{"formula": "CaTiF5", "sg": "C2/c", "xc": "r²SCAN+U, with HSE06's ε∞", "static relative permittivity": 6.6}
{"formula": "Zn2SiO4 phase III", "xc": "hybrid DFT (HSE06)", "static relative permittivity": 6.2, "lab value": "Zn2SiO4 (willemite, R-3): static permittivity = 6.6 (ceramic, millimetre-wave frequency)"}
{"formula": "orthorhombic CaRh2O4", "sg": "Pnma, no. 62", "xc": "DFT (r2SCAN)", "static relative permittivity": 12.9}
{"formula": "orthorhombic NaAg3O2", "sg": "Ibam, no. 72", "xc": "DFT (r2SCAN)", "static relative permittivity": 8.0}